Computed values

crystal & space group & system & method & remark & net spin moment of the cell [μB] & largest spin moment on one atom [μB] \\
\hline
LiNbO3-type ZnTiO$_3$ & - & Al$_\text{Zn}$ defect, 1 out of 8 & GGA-PBEsol & - & 1 & 0.206 \\
hexagonal ordered GaTe$_{0.5}$Se$_{0.5}$ & P6$_3$mc & As$_\text{Se}$ defect, 1 out of 8 & rev-vdW-DF2 & doubtful: the moment doesn't fit the electron count, so bands are partly filled on this k-mesh & 0.552 & 0.048 \\
orthorhombic LiH$_2$N & Fddd & Si$_\text{N}$ defect, 12.5% Si substitution & GGA-PBEsol & - & 1 & 0.234 \\
SiGe2N4 & P21/m & neutral Si vacancy, 28-atom cell & revPBE+D3(BJ) & - & 4 & 0.613 \\